compound	system	theory	remark	shortest bond length Hf-O [Å]	longest bond length Hf-O [Å]	shortest bond length Hf-O (to the adsorbate) [Å]	longest bond length Hf-O (to the adsorbate) [Å]
amorphous HfO2 surface with OH at an areal density of 6.7 nm⁻²	surface Hf atom (bonded to 6 O, and to 2 O of the adsorbate; 3.1 Å below the adsorbate-free surface's top heavy atom) beside reacted tBuCOOH (split into C5H9O2 (on Hf) and H (on O)), surface coverage 0.84 nm⁻²	r²SCAN+rVV10	one small patch, and a learned potential made the glass; other products may be lower	2.06	2.35	2.26	2.41